Computed values

WC gives the Ni<sub>Pt</sub> defect in InLaPdPt (P-6m2, No. 187) (1 in every 8 substituted) (remark: doubtful: it includes the strain energy of another functional's geometry) a substitutional energy of 1.35 eV.